Computed values

Within r2SCAN, C at the Σ11 (113)[1-10] symmetric tilt grain boundary in fcc Rh (interstitial, 1.19 solute atoms per nm²) is found to have a shortest C-Rh distance of 2.06 Å, a Bader charge of the C solute of -0.60 e and an expansion normal to the boundary, relative to the clean one of 0.05 Å.